TiMoS4 (P2/m), +3% biaxial strain in the (001) plane, other dimensions held / PBE+D3(BJ) / mean nearest-neighbor separation: 2.426 Å / shortest Ti–neighbor distance in the first coordination shell: 2.422 Å / longest Ti–X distance (X = first-shell neighbor): 2.432 Å
ordered ScGa<sub>0.5</sub>Al<sub>0.5</sub>O<sub>3</sub> (R3, No. 146), keeping the In<sub>2</sub>GaAlO<sub>6</sub> lattice / DFT (PBEsol) / mean nearest-neighbor separation: 1.994 Å / mean distance d<sub>avg</sub> of the 6 nearest atoms from the Sc site: 2.142 Å
PtSSe (P2<sub>1</sub>/m, No. 11), keeping the HfSSe lattice / PBE+D3(BJ) / mean nearest-neighbor separation: 2.439 Å / mean distance d<sub>avg</sub> of the 6 nearest atoms from the Pt site: 2.464 Å
Mn<sub>2</sub>ZnTe<sub>3</sub> (P-3m1, No. 164), under uniaxial strain of -1.5% in the [0001] direction, other dimensions fixed / DFT (PBEsol) / mean nearest-neighbor separation: 2.770 Å / shortest Mn–neighbor distance in the first coordination shell: 2.756 Å / longest Mn–X distance (X = first-shell neighbor): 2.757 Å
HfMoC<sub>2</sub> (P4/mmm, No. 123), keeping the TaMoC<sub>2</sub> lattice / DFT (PBEsol) / mean nearest-neighbor separation: 2.195 Å / mean distance d<sub>avg</sub> of the 6 nearest atoms from the Hf site: 2.195 Å
Ta<sub>2</sub>Rh (I4/mcm, No. 140), keeping the Zr<sub>2</sub>Rh lattice / DFT (r2SCAN) / mean nearest-neighbor separation: 2.821 Å / mean distance d<sub>avg</sub> of the 15 nearest atoms from the Ta site: 3.241 Å
tungstia (Cmcm, No. 63), under uniaxial strain of -3% in the [100] direction, other dimensions fixed / DFT (PBE) (remark: doubtful) / mean nearest-neighbor separation: 1.810 Å / shortest O–neighbor distance in the first coordination shell: 1.780 Å
NbMoN<sub>2</sub> (P-3m1, No. 164), keeping the VMoN<sub>2</sub> lattice / DFT (PBE) / mean nearest-neighbor separation: 2.122 Å / mean distance d<sub>avg</sub> of the 6 nearest atoms from the Nb site: 2.133 Å
Li2Cr3NbO8 (R-3m), on the lattice of Li2Ti3NbO8 / DFT (PBE) / mean nearest-neighbor separation: 2.013 Å / mean distance d<sub>avg</sub> of the 6 nearest atoms from the Cr site: 2.029 Å
cubic strontium titanium trioxide, keeping the BaTiO<sub>3</sub> lattice / DFT (PBE) / mean nearest-neighbor separation: 2.177 Å / mean distance d<sub>avg</sub> of the 12 nearest atoms from the Sr site: 2.844 Å
ordered SrZr<sub>0.5</sub>Ti<sub>0.5</sub>O<sub>3</sub> (I4/m, No. 87), +1.5% biaxial strain in (100), no Poisson relaxation / DFT (PBEsol) / mean nearest-neighbor separation: 2.119 Å / shortest Zr–neighbor distance in the first coordination shell: 2.089 Å / longest Zr–X distance (X = first-shell neighbor): 2.105 Å
Sn2Ge2SSe3 (Pm), +3.6% shear strain between [010] and [001] / rev-vdW-DF2 / mean nearest-neighbor separation: 2.637 Å / shortest Se–neighbor distance in the first coordination shell: 2.575 Å / longest Se–X distance (X = first-shell neighbor): 2.804 Å
HfZrCN (R3m, No. 160), keeping the HfTaCN lattice / DFT-LDA / mean nearest-neighbor separation: 2.218 Å / mean distance d<sub>avg</sub> of the 6 nearest atoms from the Zr site: 2.242 Å
PtCuSn<sub>2</sub> (Pnnm, No. 58), +3% biaxial strain in (001), no Poisson relaxation / DFT (PBE) / mean nearest-neighbor separation: 2.748 Å / shortest Pt–neighbor distance in the first coordination shell: 2.727 Å / longest Pt–X distance (X = first-shell neighbor): 2.812 Å
Al5BN3P3 (Cm), on the lattice of Ga5BN3P3 / DFT (PBEsol) / mean nearest-neighbor separation: 1.963 Å / average Al-site bond length (first coordination sphere): 2.136 Å
NbGe<sub>2</sub>Sb (R3m, No. 160), keeping the VGe<sub>2</sub>Sb lattice / DFT (PBEsol) / mean nearest-neighbor separation: 2.599 Å / mean distance d<sub>avg</sub> of the 7 nearest atoms from the Nb site: 2.722 Å
CuAu-ordered In<sub>0.5</sub>Ga<sub>0.5</sub>Sb, +2% biaxial strain in (001), no Poisson relaxation / DFT (PBEsol) / mean nearest-neighbor separation: 2.744 Å / shortest Sb–neighbor distance in the first coordination shell: 2.714 Å / longest Sb–X distance (X = first-shell neighbor): 2.834 Å
Ca<sub>2</sub>ZnN<sub>2</sub> (I4/mmm, No. 139), keeping the Sr<sub>2</sub>ZnN<sub>2</sub> lattice / DFT (PBEsol) / mean nearest-neighbor separation: 2.066 Å / mean distance d<sub>avg</sub> of the 5 nearest atoms from the Ca site: 2.651 Å
Zr<sub>3</sub>NbN<sub>4</sub> (Cmmm, No. 65), [001], [010] shear strain component = +2.25% / DFT (PBEsol) / mean nearest-neighbor separation: 2.248 Å / shortest N–neighbor distance in the first coordination shell: 2.242 Å / longest N–X distance (X = first-shell neighbor): 2.265 Å
TlCuZrN<sub>2</sub> (P-4m2, No. 115), keeping the TlCuTiN<sub>2</sub> lattice / DFT (PBEsol) / mean nearest-neighbor separation: 2.209 Å / mean distance d<sub>avg</sub> of the 4 nearest atoms from the Zr site: 2.075 Å
hexagonal cadmium(II) selenide, +2.4% biaxial strain in (0001), no Poisson relaxation / DFT (PBE) / mean nearest-neighbor separation: 2.722 Å / shortest Cd–neighbor distance in the first coordination shell: 2.722 Å / longest Cd–X distance (X = first-shell neighbor): 2.732 Å
Co<sub>2</sub>HfSi<sub>2</sub> (I4/mmm, No. 139), +2.4% biaxial strain in (001), no Poisson relaxation / DFT (PBEsol) / mean nearest-neighbor separation: 2.377 Å / shortest Hf–neighbor distance in the first coordination shell: 2.917 Å / longest Hf–X distance (X = first-shell neighbor): 3.039 Å
BaSrCdO<sub>3</sub> (Imm2, No. 44), keeping the BaSrCuO<sub>3</sub> lattice / DFT (PBEsol) / mean nearest-neighbor separation: 2.166 Å / mean distance d<sub>avg</sub> of the 4 nearest atoms from the Cd site: 2.087 Å
Si<sub>4</sub>C (Cm, No. 8), +1% biaxial strain in (0001), no Poisson relaxation / DFT (r2SCAN) / mean nearest-neighbor separation: 2.103 Å / shortest C–neighbor distance in the first coordination shell: 1.886 Å / longest C–X distance (X = first-shell neighbor): 2.138 Å
CuI, sheet, -1.5% uniaxial strain in its plane, at right angles to a shortest lattice vector / DFT (PBE) / mean nearest-neighbor separation: 2.676 Å / thickness between the outermost atoms: 3.456 Å / shortest I–neighbor distance in the first coordination shell: 2.676 Å / longest I–X distance (X = first-shell neighbor): 2.679 Å
TaNb3C2N2 (Pmm2), +1.5% biaxial strain in the (001) plane, other dimensions held / DFT (r2SCAN) / mean nearest-neighbor separation: 2.260 Å / shortest Nb–neighbor distance in the first coordination shell: 2.249 Å / longest Nb–X distance (X = first-shell neighbor): 2.286 Å
YAl<sub>2</sub>InN<sub>4</sub> (P2/m, No. 10), keeping the YSc<sub>2</sub>InN<sub>4</sub> lattice / DFT (PBEsol) / mean nearest-neighbor separation: 2.241 Å / mean distance d<sub>avg</sub> of the 6 nearest atoms from the Al site: 2.210 Å
TlSbO<sub>3</sub> (R-3, No. 148), keeping the KSbO<sub>3</sub> lattice / DFT (r2SCAN) / mean nearest-neighbor separation: 2.097 Å / mean distance d<sub>avg</sub> of the 6 nearest atoms from the Tl site: 2.766 Å
MgSiS<sub>3</sub>, sheet / DFT (PBE) / mean nearest-neighbor separation: 2.376 Å / thickness between the outermost atoms: 6.072 Å / lattice parameter a: 3.467 Å / average S-site bond length (first coordination sphere): 2.530 Å
bismuth arsenide (R3m, No. 160), keeping the BiSb lattice / DFT (PBE) / mean nearest-neighbor separation: 2.928 Å / mean distance d<sub>avg</sub> of the 3 nearest atoms from the As site: 2.928 Å
Fe2Co3Ni (Cm), +2.25% biaxial strain in the (100) plane, other dimensions held / DFT (PBE) / mean nearest-neighbor separation: 2.423 Å / shortest Ni–neighbor distance in the first coordination shell: 2.475 Å / longest Ni–X distance (X = first-shell neighbor): 2.880 Å
GaAlNAs (P3m1, No. 156), +2% biaxial strain in (0001), no Poisson relaxation / DFT (PBE) / mean nearest-neighbor separation: 2.119 Å / shortest As–neighbor distance in the first coordination shell: 2.376 Å / longest As–X distance (X = first-shell neighbor): 2.541 Å